First-principles data

InAl3N2As2 (P3m1), +1% biaxial strain in the (11-20) plane, other dimensions held by r²SCAN => density of states within about 0.2 eV of the Fermi level 0.058 states/eV per atom, energy relative to the unstrained cell 2.606 meV/atom, mean in-plane stress, positive in tension 2.319 GPa